Computed values

With r2SCAN+rVV10, we obtain for TlCuTe (P21/m) a formation energy from the elements of -0.17 eV per atom.
Calculations on In2 O7 Ti2 (C2/m, No. 12) with derived from HSE06, and from the study of doping limits (r2SCAN, against HSE06's band edges) yield an energy span from the hole-doping limit to the electron-doping limit of 2.48 eV.
With r²SCAN, we obtain for a Cᵢ center in L12 trinickel silicide a change in total magnetization of the cell upon insertion of one C atom of 0.00 Bohr magnetons.
With r2SCAN+rVV10, we obtain for the (331) surface of ScB12 (Fm-3m) a work function Φ of 4.27 eV.
Calculations on Dy1 O6 Sr2 Ta1 (P2₁/c, No. 14) with HSE yield a formation energy from the elements of -3.28 eV per atom.
Calculations on Co1 Cu1 Hf2 Sn2 (I-42d, No. 122) with r²SCAN yield a magnetization M of 0.00 Bohr magnetons per atom.
Calculations on the (321) B2 yttrium monoantimonide surface with r2SCAN+rVV10 yield a surface energy σ of 0.47 J/m².
With r²SCAN, we obtain for the (10-13) Au1 Ba1 Ga1 surface (P6₃/mmc, No. 194) a work function Φ of 2.52 eV.